At the HSE06 (partly with r2SCAN force constants) + T-matrix and Boltzmann transport level, Au replacing Ga in beta-Ga2O3 in No. 12 (octahedral Ga site, neutral charge state, defect concentration 1 × 10²⁰ cm⁻³, directionally averaged) (remark: the same calculation in r2SCAN missed its lab check) shows a phononic thermal conductivity kph at 200 K of 20.1 W/m·K, a phononic thermal conductivity kph at 400 K of 10.1 W/m·K and a phononic thermal conductivity kph at 600 K of 6.86 W/m·K.
At the PBEsol (partly with r2SCAN force constants) + T-matrix and Boltzmann transport level, Cu on C's site in 3C-SiC in F-43m (neutral, 3 unpaired electrons, 1e20 defects/cm³) (remark: the same calculation in r2SCAN missed its lab check; leaves out scattering by the defect's spin or reorientation; may not be converged in the phonon mesh; from a small supercell, whose images affect the defect strongly) shows a phononic thermal conductivity kph at 200 K of 256 W/m·K, a phononic thermal conductivity kph at 400 K of 150 W/m·K and a phononic thermal conductivity kph at 600 K of 109 W/m·K.
According to r2SCAN + T-matrix and Boltzmann transport, H replacing As in InAs (charge state 0, off-center H resembling a vacancy-interstitial pair, defect density 1e20 cm⁻³) (remark: this method missed its lab check; the host's gap nearly or wholly closes in this functional) has a phononic thermal conductivity kph at 200 K of 13.1 W/m·K, a phononic thermal conductivity kph at 400 K of 7.92 W/m·K and a phononic thermal conductivity kph at 600 K of 5.72 W/m·K.
At the HSE06 (partly with r2SCAN force constants) + T-matrix and Boltzmann transport level, W at a substitutional site in C in No. 227 (defect charge -1, spin moment 1 μB, 1×10²⁰ defects per cm³, phonon-electron scattering not included) (remark: the same calculation in r2SCAN missed its lab check on dopants that give free carriers; leaves out scattering by the defect's spin or reorientation; rough, as its electronic state depends on the k-points; the force constants are rough) shows a phononic thermal conductivity kph at 200 K of 451 W/m·K, a phononic thermal conductivity kph at 400 K of 408 W/m·K and a phononic thermal conductivity kph at 600 K of 390 W/m·K.
At the PBEsol (partly with r2SCAN force constants) + T-matrix and Boltzmann transport level, In replacing Zn in ZnSe (N_defect = 1e20 cm^-3, charge state +1, free-carrier scattering omitted) (remark: the same calculation in r2SCAN missed its lab check on dopants that give free carriers; the defect's scattering is probably a little low) shows a phononic thermal conductivity kph at 200 K of 24.4 W/m·K, a phononic thermal conductivity kph at 400 K of 11.7 W/m·K and a phononic thermal conductivity kph at 600 K of 7.30 W/m·K.